DFT results

AgAuO (Cmme) (+0.8% [100] uniaxial strain) was studied in DFT-PBEsol, where its longest distance from Au to its first shell of neighbours equals 1.996 Å and its mean transverse strain equals -0.328 %.